First-principles data

With r²SCAN+rVV10 with HSE06 band edges, we obtain for Pm-3m KMgF3(110) on R-3m CuAlO2(01-12) a hole barrier from KMgF3 into CuAlO2 of -5.54 eV and an electron barrier from CuAlO2 into KMgF3 of 0.763 eV.

Calculations on SnO2(110) deposited on AlInP2(100) [zincblende (110)], fit 3 with r²SCAN+rVV10 with HSE06 band edges yield a hole barrier from SnO2 into AlInP2 of -2.18 eV and an electron barrier from AlInP2 into SnO2 of -1.51 eV.